Calculated properties

* AgYSSe [R-3m, #166]: r2SCAN+D3(BJ)-ATM energy relative to the P21 structure 38.49 meV/atom